SnPdYLi [F-43m] by DFT-PBEsol => energy of formation -0.9 eV/atom
AlNaCs2Br5F [I4mm] by DFT-PBEsol => energy of formation -1.9 eV/atom
GaMoSb [I4mm] by DFT (LDA) => energy of formation -0.1 eV/atom
ordered Mg0.75Zn0.25Se [I-42m] by hybrid DFT (HSE06) (remark: doubtful: it includes the strain energy of another functional's geometry) => energy of formation -1.3 eV/atom